DFT results

compound & symmetry & functional & result \\
\hline
monoclinic ZnFe(PO4)2 & P21/m & r²SCAN+U & number of 3d electrons per zinc atom in filled states 9.9; occupied Zn 3d band centre relative to E_F -4.43 eV; number of 3d electrons per iron atom in filled states 5.6; occupied Fe 3d band centre relative to E_F -5.92 eV; number of 3p electrons per phosphorus atom in filled states 1.0; occupied P 3p band centre relative to E_F -5.10 eV \\
tetragonal Bi2ZnTiO6 & I4mm & r²SCAN shifted to the HSE06 gap & n_o(589 nm) 2.47; index of refraction for c-polarized light (589 nm) 2.33 \\